* α-cristobalite SiO$_2$ (101) slab, NH$_2$ coverage 4.9 nm⁻², etch step (*O)3Si(NH2) + HF(g) → (*O)3SiF + NH3(g) (HF replacing NH2), 1.63 nm² surface cell: r2SCAN+rVV10 (remark: the surface is metastable, as it has a lower form) length of the new Si-F bond in the product 1.59 Å